Calculated properties

| crystal | case | theory | remark | result |
|---|---|---|---|---|
| interstitial O defect near the a-Al2O3/β-Ga2O3 interface with (-201) orientation | 0.7 Å into the β-Ga2O3 from interface 1, bonded to 1 Al + 1 Ga + 1 O at charge +1, bonded to 3 Al at charge -2 | hybrid DFT (HSE06) | one site in one model | net spin polarization N↑ − N↓ in charge state 0 0.00 μB; length of the shortest bond formed by the O atom, with O, in the 0 charge state 1.400 angstrom; IAO partial charge on O (charge state 0) -0.41 e |
| reaction Mo(PhEt)2(g) + 8 HCOOH(g) → Mo(s) + PhEt(g) + 16 CO(g) + 13 H2(g) | PhEt: ethylbenzene | CCSD(T) with measured sublimation enthalpies | - | enthalpy change of the reaction at 298 K 10.88 eV |
| Ti in place of one Ni atom 1.4 Å below the Al-terminated NiAl(100) surface | - | BEEF-vdW on rescaled rev-vdW-DF2 geometries | the same calculation in rev-vdW-DF2 missed its lab check on pure metals; metastable, as a structure with a displaced host atom lies lower | segregation energy E_seg with respect to the same type of site at a depth of 4.3 Å (negative if this site is favoured) -0.67 eV |
| LaF3(0001) surface | reaction La* + 3 F* + 2 H2O(g) → La vacancy + LaF(OH)2(g) + 2 HF(g) at a top La atom (originally bonded to 9 F), 1.33 nm² surface cell | ωB97M-V//r2SCAN+rVV10 | r2SCAN+rVV10 missed its lab check on which materials etch | total reaction energy per atom removed 7.87 eV |